{"formula": "Re₃Ba₅O₁₅Cl", "sg": "P6₃cm", "xc": "r2SCAN meta-GGA", "average volume per atom [Å^3/atom]": 16.9}